* amorphous Al2O3 with 7.2 OH per 100 Å² of surface, reaction O-[C3H9Si]* + GaCl3 → O-GaCl2* + [C3H9Si]Cl at a full inhibitor layer of (dimethylamino)trimethylsilane (bound by SiMe3(NMe2) + H* → SiC3H9* + C2H7N; 2.7 per nm²), cell footprint 1.11 nm², gas pressure set to 10 Pa: transition-state theory on optB88-vdW//r2SCAN+rVV10 (remark: not checked against measurements; one patch of a glass that a learned potential made; the slab has a lower form; with estimated vibrations) log10 of the rate constant from the adsorbed state in s⁻¹ at 250 °C -1.6
* non-crystalline Si3N4 with 4.3 surface NH2 and 4.3 surface NH per square nanometer, reaction N-H* + Ru(cymene)(chd) → N-Ru(cymene)(chd·H)* (Ru(cymene)(chd) = (1,3-cyclohexadiene)(p-cymene)ruthenium) at a full inhibitor layer of acetylacetone (enol) (bound by Hacac + NH2* → C5H7O2* + NH3; 3.4 per nm²), less one molecule per cell,, cell footprint 1.16 nm², gas pressure set to 10 Pa: transition-state theory on rev-vdW-DF2//r2SCAN+rVV10 (remark: not checked against measurements; a higher saddle may lie on the way; a spectator ligand has slipped on or left its metal; crowded by its periodic images; from a constrained structure, not a true saddle; its edge-sharing tetrahedra may be unusually reactive; one patch of a glass that a learned potential made; the slab has a lower form; with estimated vibrations) log10 of the rate constant from the adsorbed state in s⁻¹ at 250 °C -31.6
* methylated amorphous SiO2 (a model of SiOCH), with 2.8 Si-CH3 and 1.4 OH per nm², reaction AlH3(NMe3) → AlH3* + NMe3 (AlH3(NMe3) = trihydrido(trimethylamine)aluminium), 1.45 nm² cell, gas at 10 Pa: transition-state theory on rev-vdW-DF2//r2SCAN+rVV10 (remark: this method missed its lab check on sticking probabilities; one patch of a glass that a learned potential made; the saddle may be that of another motion; the slab may have a lower form; with estimated vibrations) log10 of the rate constant from the adsorbed state in s⁻¹ at 250 °C 3.9
* bare Ru(0001), reaction HfCp(NMe2)3 → Hf(C5H5)(NMe2)2* + NMe2* (HfCp(NMe2)3 = (cyclopentadienyl)tris(dimethylamido)hafnium) at a full inhibitor layer of 1-hexyne (bound by BuCCH → C6H9* + ½ H2; 6.3 per nm²), less one molecule per cell,, 1.57 nm² cell, gas at 10 Pa: transition-state theory on rev-vdW-DF2//r2SCAN+rVV10 (remark: not checked against measurements; a structure isn't fully relaxed; a surface atom is drawn up, over an unknown barrier; from a constrained structure, not a true saddle; with estimated vibrations) log10 of the rate constant from the adsorbed state in s⁻¹ at 250 °C -59.3
* amorphous HfO2 with 6.7 OH per 100 Å² of surface, reaction O-H* + Ru(tmm)(CO)3 → O-Ru(CO)3(tmm·H)* (Ru(tmm)(CO)3 = tricarbonyl(trimethylenemethane)ruthenium) at a full inhibitor layer of trimethoxy(propyl)silane (bound by Si(nPr)(OMe)3 + H* → SiC5H13O2* + CH4O; 2.5 per nm²), cell footprint 1.19 nm², gas pressure set to 10 Pa: transition-state theory on HSE06-D3(BJ)//r2SCAN+rVV10 (remark: not checked against measurements; from a constrained structure, not a true saddle; one patch of a glass that a learned potential made; with estimated vibrations) log10 of the rate constant from the adsorbed state in s⁻¹ at 250 °C -27.1
* clean W(110), reaction HfCpCl3 → C5H4Cl3Hf* + H* (by C-H scission; HfCpCl3 = trichloro(cyclopentadienyl)hafnium) at a full inhibitor layer of acetic acid (bound by AcOH → C2H3O2* + ½ H2; 7.4 per nm²), cell footprint 1.48 nm², gas pressure set to 10 Pa: transition-state theory on rev-vdW-DF2//r2SCAN+rVV10 (remark: not checked against measurements; from a constrained structure, not a true saddle; the inhibitors move aside, over an unknown barrier; with estimated vibrations) log10 of the rate constant from the adsorbed state in s⁻¹ at 250 °C -40.7